Simulation summary

r²SCAN+rVV10 gives the reaction HfCl4 → HfCl3* + Cl* on Ru(0001), with a quarter layer of O in hcp hollows (2×2) (1.01 nm² cell) (remark: not checked against measurements) a reaction energy (from the separated reactants to the adsorbed products, with the surface annealed) of -2.74 eV.